r2SCAN+rVV10 predicts that one Se atom on free-standing monolayer 1H-WSe2 with two Se vacancies, one in each face and as close as they can be (where it lands) has a calculated band gap at Γ for a periodic sheet of 79 atoms of 1.35 eV.